* bare monoclinic ZrO2(-111), surface Zr atom (bonded to 6 O, and to Cl of the adsorbate; 1.4 Å below the adsorbate-free surface's top heavy atom) beside intact adsorbed SiMe3Cl, coverage 0.75 per nm²: r2SCAN ΔSCF on r2SCAN+rVV10 geometries (remark: its lab check passed, but had no case like this; at best metastable, as a reacted form is lower; less sure for a transition metal in a compound) core-level Zr 3d5/2 binding-energy shift (relative to the substrate's own line) 0.11 eV, initial-state part of the Zr 3d5/2 shift (relative to the substrate's own line) 0.08 eV, final-state (screening) part of the Zr 3d5/2 shift (relative to the substrate's own line) 0.03 eV